{"compound": "4H-silicon carbide", "space_group": "No. 186", "system": "Fe-for-Si substitution (Fe_{Si}), polytype 4H, site Si_h, q = +1, unpaired electrons: 1, N_def = 1E20 cm^-3, carrier scattering excluded, direction-averaged", "method": "r²SCAN + T-matrix and Boltzmann transport", "remark": "this method missed its lab check on dopants that give free carriers; the defect's scattering is probably a little low; leaves out scattering by the defect's spin or reorientation", "300 K lattice thermal conductivity with phonon MFPs boundary-limited to 20 nm [W m-1 K-1]": 25.0, "300 K lattice thermal conductivity with phonon MFPs boundary-limited to 100 nm [W m-1 K-1]": 54.3, "300 K lattice thermal conductivity with phonon MFPs boundary-limited to 1000 nm [W m-1 K-1]": 109}